Calculated properties

Sb4Se3Te3 [C2/m], sheet, 1 layer by DFT-PBE -> ionization energy 4.95 eV
ordered Sr₀.₅Ca₀.₅Zn₂P₂ [No. 12], (0 1 0) slab, film thickness 4.0 Å by DFT-PBEsol -> ionization energy 4.36 eV
tetradymite-type Bi₂Te₂Se [No. 166], 2D sheet, 3L by r2SCAN+D3(BJ) -> ionization energy 5.29 eV
Pt4SSe7 [Pm], sheet, 2 layers by vdW-DF-cx (remark: doubtful) -> ionization energy 4.89 eV
GaAlBi2 [P3m1], (11-20) surface, 8.9 Å film by DFT-PBEsol -> ionization energy 4.49 eV
ilmenite NiTiO₃ [No. 148], (0001) slab, film thickness 9.2 Å by HSE03 -> ionization energy 6.53 eV
W₂MoS₆, V_{S} (q = 0) center (next to 3 W) in a sheet, simulation box of 27 atoms by DFT-PBE -> ionization energy 5.72 eV
Sb4S3Te3 [Cm], sheet, 2 layers by HSE06@PBE (remark: doubtful) -> ionization energy 4.58 eV
chalcopyrite AgGaS2 [I-42d], (110) surface, 8.0 Å film by DFT-PBEsol -> ionization energy 5.97 eV
CdAl₂SnSb₄ [No. 8], (0 1 0) slab, film thickness 4.5 Å by DFT-PBEsol -> ionization energy 4.98 eV
hexagonal diamond Sn [P63/mmc], (0001) surface, 7.6 Å film, hydrogen-capped by revPBE+D3(BJ) -> ionization energy 4.41 eV
BN [F-43m], (110) surface, 3.8 Å film by MS2 -> ionization energy 6.39 eV